DFT results

| Formula | Space group | Functional | Result |
|---|---|---|---|
| Fe3AlC(11-20) surface | R-3m, No. 166 | r²SCAN | work function 4.43 eV |
| CuWNO6 | P-1, No. 2 | r2SCAN+rVV10 | formation energy -1.26 eV per atom |